DFT results

hydroxylated monoclinic HfO2(-111), with 2.3 terminal OH and 2.3 bridging OH per nm², C atom (bonded to 3 F and C; one of 2 alike) of intact adsorbed hexafluoroacetylacetone (enol), coverage 0.76 per nm² by r²SCAN on r²SCAN+rVV10 geometries (remark: at best metastable, as a reacted form is lower; a bond of the surface opens) → Bader charge on C in the ground state 1.82 e, Bader charge on C in the core-hole state, including the charge of the hole 0.91 e, Bader electrons gained by the adsorbate upon core-hole creation (overestimates the charge transfer) 0.19, peak-to-peak variation of the initial-state carbon 1s shift among like atoms 0.14 eV
α-cristobalite SiO2(101) slab with single (Q3) silanols at a coverage of 4.9 nm⁻², C atom (bonded to 3 H and C; one of 8 alike) of intact adsorbed Hf(OiPr)4, surface coverage 0.61 nm⁻² by r²SCAN on r²SCAN+rVV10 geometries (remark: at best metastable, as a reacted form is lower) → Bader charge on C in the ground state -0.05 e, Bader charge on C in the core-hole state, including the charge of the hole -1.11 e, Bader electrons gained by the adsorbate upon core-hole creation (overestimates the charge transfer) 0.05, peak-to-peak variation of the initial-state carbon 1s shift among like atoms 0.22 eV
unpassivated silicon (100) in the p(2×2) tilted-dimer structure, C atom (bonded to H and 2 C) of intact adsorbed hexafluoroacetylacetone (enol), surface coverage 0.85 nm⁻² by r²SCAN on r²SCAN+rVV10 geometries (remark: less sure, as electrons probably drifted into a level that the hole pulls down) → Bader charge on C in the core-hole state, including the charge of the hole -1.21 e, Bader electrons gained by the adsorbate upon core-hole creation (overestimates the charge transfer) 0.28
clean Cu(111), C atom (bonded to 2 O and C) of intact adsorbed CF3COOH, surface coverage 1.14 nm⁻² by r²SCAN on r²SCAN+rVV10 geometries → Bader charge on C in the ground state 1.71 e, Bader charge on C in the core-hole state, including the charge of the hole 0.46 e, Bader electrons gained by the adsorbate upon core-hole creation (overestimates the charge transfer) 1.00
clean Al(111), C atom (in C8H10O2Ru; bonded to O and Ru; one of 2 alike) of the adsorbed product of the step Ru(dmbd)(CO)3 → Ru(dmbd)(CO)2* + CO* (dmbd = 2,3-dimethylbutadiene), surface coverage 0.91 nm⁻² by r²SCAN on r²SCAN+rVV10 geometries (remark: the product may have lower forms) → Bader charge on C in the ground state 0.86 e, Bader charge on C in the core-hole state, including the charge of the hole 0.18 e, Bader electrons gained by the adsorbate upon core-hole creation (overestimates the charge transfer) 0.92
half-monolayer (2×1) phase of O in triply coordinated sites on Mo(110), C atom (in C2H5Zn; bonded to 3 H and C) of reacted ZnEt2 (split into C2H5Zn (on Mo) and C2H5 (on Mo)), surface coverage 0.89 nm⁻² by r²SCAN on r²SCAN+rVV10 geometries (remark: other products may be lower) → Bader charge on C in the ground state 0.08 e, Bader charge on C in the core-hole state, including the charge of the hole -1.09 e, Bader electrons gained by the adsorbate upon core-hole creation (overestimates the charge transfer) 0.49
clean Ru(0001), C atom (bonded to H, 2 C and Ru; one of 4 alike) of intact adsorbed tricarbonyl(1,3-cyclohexadiene)ruthenium, surface coverage 0.99 nm⁻² by r²SCAN on r²SCAN+rVV10 geometries (remark: at best metastable, as a reacted form is lower; a charge-transfer final state, so the main line may lie higher) → Bader charge on C in the core-hole state, including the charge of the hole -1.16 e, Bader electrons gained by the adsorbate upon core-hole creation (overestimates the charge transfer) 0.82
β-Si3N4(0001) (6.0 NH2/nm², 6.0 NH/nm²), C atom (bonded to 3 H and In; one of 3 alike) of intact adsorbed InMe3, surface coverage 0.67 nm⁻² by r²SCAN on r²SCAN+rVV10 geometries → Bader charge on C in the ground state -0.37 e, Bader charge on C in the core-hole state, including the charge of the hole -1.19 e, Bader electrons gained by the adsorbate upon core-hole creation (overestimates the charge transfer) 0.09, peak-to-peak variation of the initial-state carbon 1s shift among like atoms 0.11 eV
clean Ir(111), C atom (bonded to H and 2 C, and to Ir of the surface; C-C 1.44 to 1.45 Å, C-surface Ir 2.34 Å) of intact adsorbed CoCp2, surface coverage 0.98 nm⁻² by r²SCAN on r²SCAN+rVV10 geometries (remark: partly dissociated, with a bond stretched by over 18%) → Bader charge on C in the ground state -0.14 e, Bader charge on C in the core-hole state, including the charge of the hole -1.19 e, Bader electrons gained by the adsorbate upon core-hole creation (overestimates the charge transfer) 0.90
α-Al2O3, C–H defect pair (C_{O}–H_{i}), charge +3, atom: C with 1 H at 1.06 Å, 2 O at 1.47 to 1.51 Å and 2 Al at 2.14 to 2.25 Å, part of the defect by r²SCAN → ground-state Bader charge of C 0.05 e
pristine RuAl(110), C atom (bonded to 3 H and Si; one of 2 alike) of intact adsorbed SiMe2Cl2, surface coverage 1.00 nm⁻² by r²SCAN on r²SCAN+rVV10 geometries (remark: at best metastable, as a reacted form is lower) → Bader charge on C in the ground state -0.87 e, peak-to-peak variation of the initial-state carbon 1s shift among like atoms 0.21 eV
bare, distorted (100) surface of cubic TaN, C atom (bonded to H, 2 C and Hf; one of 5 alike) of intact adsorbed HfCp(NMe2)3, surface coverage 0.65 nm⁻² by r²SCAN on r²SCAN+rVV10 geometries (remark: the thin slab distorts; the surface is metastable, as it has a lower form; a bond of the surface opens; the hole is probably overscreened in this small cell; a charge-transfer final state, so the main line may lie higher) → Bader charge on C in the core-hole state, including the charge of the hole -1.29 e, Bader electrons gained by the adsorbate upon core-hole creation (overestimates the charge transfer) 0.80
pristine TiN(100), C atom (in C3H5O2; bonded to 2 H and 2 C) of reacted EtCOOH (split into C3H5O2 (on Ti) and H (on Ti)), surface coverage 0.86 nm⁻² by r²SCAN on r²SCAN+rVV10 geometries (remark: other products may be lower; the hole is probably overscreened in this small cell; a charge-transfer final state, so the main line may lie higher) → Bader charge on C in the core-hole state, including the charge of the hole -1.08 e, Bader electrons gained by the adsorbate upon core-hole creation (overestimates the charge transfer) 0.52
4H-SiC (P63mc), interstitial O next to interstitial O, 4H polytype, charge -2 by r²SCAN → C Bader charge (one atom, 2.8 Å from the defect center) -2.69 e, mean Bader charge on 2 C atoms at 3.0 Å from the defect centre -2.71 e, Si Bader charge (one atom, 3.2 Å from the defect center) 2.73 e, C Bader charge (one atom, 3.5 Å from the defect center) -2.71 e, C Bader charge (one atom, 3.8 Å from the defect center) -2.71 e, Si Bader charge (one atom, 3.9 Å from the defect center) 2.75 e